DFT results

Crystal  Case  Method  Remark  Binding energy E_b of the molybdenum 3d5/2 level with respect to the Fermi energy after calibration to one experimental line [eV]  XPS chemical shift of Mo 3d5/2 from the substrate component [eV]  Mo 3d5/2 CLS in the initial-state approximation, relative to the substrate peak [eV]  Core-hole screening contribution to the Mo 3d5/2 BE shift relative to the substrate signal [eV]
O(2×1)/Mo(110) with threefold-hollow adsorption at θ_O = 0.5  surface Mo atom (bonded to O and 10 Mo, and to O of the adsorbate; 1.1 Å below the adsorbate-free surface's top heavy atom) beside intact adsorbed H2O2, coverage = 0.89/nm2  r2SCAN ΔSCF on r2SCAN+rVV10 geometries  at best metastable, as a reacted form is lower  228.08  0.18  0.33  -0.15